Simulation summary

According to HSE06 ΔSCF on r2SCAN+rVV10 geometries, an F atom (bonded to Ti; accepting an H bond from O; one of 2 alike) of intact adsorbed TiF4 on hydroxylated (-111) face of monoclinic-phase HfO2 bearing 2.3 terminal and 2.3 bridging OH groups per square nanometer (surface coverage 0.76 nm⁻²) (remark: its lab check passed, but had no case like this) has a F 1s BE (vs. E_vac of the adsorbate-free surface, one-point calibration to experiment) of 689.79 eV.